DFT results

[a mean-field microkinetic model on rev-vdW-DF2 (worse than guessing on published processes)] thermal AB cycle for Ir ALD on Ir(111) (A: (MeCp)Ir(chd), B: (CH₃)₂NNH₂), doses: 10 Pa for 2 s then 100 Pa for 10 s, with 5 s purges, chd: 1,3-cyclohexadiene (remark: this model missed its lab check; the model has no sink for the precursor's carbon, so any that stays limits growth; no growth of Ir, with solid C favoured; that may be false, as this functional puts deposition too far uphill): net Ir growth per cycle at 100 °C = 0.00 atoms/nm², net Ir growth per cycle at 200 °C = 0.00 atoms/nm², net Ir growth per cycle at 300 °C = 0.00 atoms/nm², net Ir growth per cycle at 400 °C = 0.044 atoms/nm²